Al4Se3S in P3m1, #156, under biaxial strain of +2.4% in the (0001) plane, other dimensions fixed by r2SCAN+D3(BJ) => CBM effective mass 0.48 m0